amorphous Ga-Zn-O with Ga:Zn = 1:5, Zn atom (bonded to 4 O; 3.76 Å from the defect) at an O vacancy (charge 0; the missing O was bonded to 4 Zn; nearest metals Zn at 1.4 Å, Zn at 1.9 Å, Zn at 1.9 Å, Ga at 3.3 Å and Zn at 3.5 Å)
functional: HSE06 on r²SCAN geometries
remark: such values missed their lab check; a learned potential made the glass
nuclear quadrupole coupling constant C_Q of ⁶⁷Zn: -19.9 MHz

a-Si3N4 with 4.3 NH2/nm² and 4.3 NH/nm², reaction Mo(PhEt)2 → Mo(PhEt)* + PhEt (Mo(PhEt)2 = bis(ethylbenzene)molybdenum) at a full inhibitor layer of acetylacetone (enol) (bound by Hacac + NH2* → C5H7O2* + NH3; 3.4 per nm²), surface cell area 1.16 nm²
functional: optB88-vdW//r²SCAN+rVV10
remark: not checked against measurements; from a constrained structure, not a true saddle; its edge-sharing tetrahedra may be unusually reactive; one patch of a glass that a learned potential made; the slab has a lower form
transition-state level, with the zero of energy at the separated reactants: 6.86 eV
activation barrier from the adsorbed state: 7.97 eV
ΔE‡ shift of the TS level by the inhibitor (inhibited − uninhibited, best site on each): 6.35 eV

*MoOCl → *MoO + *Cl over Mo(111)
functional: harmonic transition-state theory on r²SCAN+rVV10//rev-vdW-DF2
remark: the same calculation in rev-vdW-DF2 missed its lab check on barriers
log10 kf(200 °C) in s⁻¹: 8.9
log10 kf(300 °C) in s⁻¹: 9.6
log10 kf(400 °C) in s⁻¹: 10.1
log10 kb (s⁻¹ per site, unit coverages) at 300 °C: 9.6

gas-phase dissociative ionization e⁻ + CoCl2(NCMe) → CoCl2 + MeCN⁺ + 2 e⁻, NCMe: acetonitrile
functional: PBE0-D3(BJ)//ωB97X-D3(BJ)
remark: not checked against measurements
thermochemical onset at 0 K: 12.70 eV